{"compound": "BeCdSSe", "space_group": "R3m, rhombohedral", "system": "(11-20) slab, 7.7 Å thick film", "method": "PBE+D3(BJ)", "ionisation energy [eV]": 6.1}